wurtzite-structured Ga$_{0.67}$Sc$_{0.33}$N(0001) thin film with hafnium (0001) top and bottom electrodes shorted together, 8 cation planes thick, ordered alloy with zigzag chains of the rarer cation, hcp Hf strained to fit the film, single domain, at the interface that the polarization points away from by r2SCAN+rVV10 (remark: not checked against measurements; an interface reacted; the film reconstructed here) → areal density of contacts between nitrogen in the film and hafnium in the electrode 52.8 per nm², smallest interatomic separation between film-side N and electrode-side Hf 2.04 angstrom, average N(film)–Hf(electrode) contact distance 2.22 angstrom, areal density of contacts between gallium in the film and hafnium in the electrode 21.1 per nm², smallest interatomic separation between film-side Ga and electrode-side Hf 2.77 angstrom, average Ga(film)–Hf(electrode) contact distance 2.92 angstrom